DFT results

| crystal | case | functional | remark | result |
|---|---|---|---|---|
| SiH2OC(CH3)(CHC(CH3)(O))* → SiHOC(CH3)(CHC(CH3)(O))* + H* on Mo(110) | - | harmonic transition-state theory on rev-vdW-DF2 | this method missed its lab check on barriers | log10(kf/s⁻¹) at 200 °C 13.0; log10(kf/s⁻¹) at 300 °C 13.1; log10(kf/s⁻¹) at 400 °C 13.1; log10 of the backward rate constant in site⁻¹ s⁻¹ at 300 °C and unit coverages 10.6 |
| surface reaction HCOOH(ad) → CHOH(ad) + O(ad) on ethylbenzene-modified Ru(0001) (1.3 molecules nm⁻²) | 1.59 nm² cell, PhEt: ethylbenzene | harmonic transition-state theory on r2SCAN+rVV10//rev-vdW-DF2 | the same calculation in rev-vdW-DF2 missed its lab check on clean surfaces' barriers | log10(kf/s⁻¹) at 200 °C 7.6; log10(kf/s⁻¹) at 300 °C 8.4; log10(kf/s⁻¹) at 400 °C 8.9 |
| conversion of adsorbed CCHCHC and adsorbed oxygen into adsorbed CCHCC and adsorbed OH on Rh(211) | - | harmonic transition-state theory on rev-vdW-DF2 | this method missed its lab check on barriers; the barrier may be too low, as DFT didn't follow the whole path | log10 of the forward reaction rate per site in s⁻¹ at unit coverages and 200 °C -3.6; log10 of the forward reaction rate per site in s⁻¹ at unit coverages and 300 °C -0.6; log10 of the forward reaction rate per site in s⁻¹ at unit coverages and 400 °C 1.4; log10 of the backward rate constant in site⁻¹ s⁻¹ at 300 °C and unit coverages 2.2 |
| dissociation of adsorbed CF3C(O)CC(CF3)O into adsorbed CF2C(O)CC(CF3)O and F on Ir(211) | - | harmonic transition-state theory on rev-vdW-DF2 | this method missed its lab check on barriers | log10(kf/s⁻¹) at 200 °C 4.1; log10(kf/s⁻¹) at 300 °C 5.6; log10(kf/s⁻¹) at 400 °C 6.8; log10 of the backward rate constant in site⁻¹ s⁻¹ at 300 °C and unit coverages 1.6 |